DFT results

According to DFT-r2SCAN, FeGeS [P21/c] has an E_f of -0.2 eV atom⁻¹.
According to DFT-r2SCAN, SnIn3Ba3 [C2/m] has an E_f of -0.6 eV atom⁻¹.
According to DFT-r2SCAN, Sc5Mg2Ni2Cu [P4/mbm] has an E_f of -0.3 eV atom⁻¹.
According to r²SCAN+rVV10, CdSrTlBr5 [C2/c] has an E_f of -1.5 eV atom⁻¹.
According to DFT-r2SCAN, SnZnZr4 [P4/mcc] has an E_f of -0.3 eV atom⁻¹.
At the DFT-r2SCAN level, TaRbSi3O9 [P-6c2] shows an E_f of -3.0 eV atom⁻¹.
At the DFT-r2SCAN level, BaScZn2 [P4/mmm] shows an E_f of -0.2 eV atom⁻¹.
At the DFT-r2SCAN level, Zn4AuLa5 [P4/mmm] shows an E_f of -0.4 eV atom⁻¹.
According to DFT-r2SCAN, SrRh2Zn5 [Immm] has an E_f of -0.3 eV atom⁻¹.
At the DFT-r2SCAN level, fluorite-type TbH2 shows an E_f of -0.8 eV atom⁻¹. In the lab, it shows a formation enthalpy of -50.9 kcal/mol (from dissociation pressures).
At the DFT-r2SCAN level, FeLiCs2H6 [P-3m1] shows an E_f of -0.3 eV atom⁻¹.
At the r²SCAN+rVV10 level, AuBi8AsCl9 [P21/c] shows an E_f of -0.8 eV atom⁻¹.